DFT (r2SCAN) predicts that Al5Pd6 (Immm) has an electrons per atom (filled shells, Pd 4d) of 9.4, a band centre from the Fermi level (filled shells, Pd 4d) of -3.89 eV, an electrons per atom (filled shells, Al 3p) of 2.2 and a band centre from the Fermi level (filled shells, Al 3p) of -4.20 eV.